Calculated properties

gaseous Ni(CO)3(NH3) (name: amminetricarbonylnickel) was studied in CCSD(T)//ωB97X-D3(BJ) (remark: not checked against measurements), where its adiabatic EA (anion relaxes to weakly associated fragments) equals 0.48 eV and its vertical detachment energy of the anion (weakly bound fragments) equals 1.27 eV. gaseous S(NHMe)(NEtMe) (name: (ethylmethylamido)(methylamido)sulfur) was studied in B2GP-PLYP-D3(BJ)//ωB97X-D3(BJ) (remark: not checked against measurements; the ion is at best metastable), where its adiabatic EA (anion relaxes to weakly associated fragments) equals -0.52 eV and its vertical detachment energy of the anion (weakly bound fragments) equals 2.03 eV. gaseous Mo(NH3) (name: amminemolybdenum) was studied in r²SCAN-D4//ωB97X-D3(BJ) (remark: not checked against measurements; a ground state's spin is unsure), where its adiabatic EA (anion relaxes to weakly associated fragments) equals 0.29 eV. gaseous CoI(CO)3 (name: tricarbonyliodocobalt) was studied in ωB97M-V//ωB97X-D3(BJ) (remark: not checked against measurements; unsure, as CCSD(T) disagrees; a ground state's spin is unsure), where its AEA equals 1.92 eV. Within B2GP-PLYP-D3(BJ)//ωB97X-D3(BJ), gaseous CrO2(OH) (name: hydroxodioxochromium) (remark: not checked against measurements; the double hybrid and the other functionals disagree; spin-contaminated; this method's vertical and adiabatic electronic energies are in an impossible order, so at least one is poor) is found to have an AEA of 3.88 eV. gaseous GaMe3(OMe2) (name: (dimethyl ether)trimethylgallium) was studied in CCSD(T)//ωB97X-D3(BJ) (remark: not checked against measurements; the ion is at best metastable; a dipole-bound anion wouldn't show in this basis), where its adiabatic EA (anion relaxes to weakly associated fragments) equals -0.51 eV. gaseous SbH(iPr)2 (name: hydridodiisopropylantimony) was studied in r²SCAN-D4//ωB97X-D3(BJ) (remark: not checked against measurements; the ion is at best metastable), where its AEA equals -0.48 eV and its E(neutral) − E(anion) at the anion's equilibrium geometry equals 0.46 eV. gaseous Si(nBu)Cl3 (name: butyltrichlorosilane) was studied in CCSD(T)//ωB97X-D3(BJ), where its AEA equals 0.23 eV.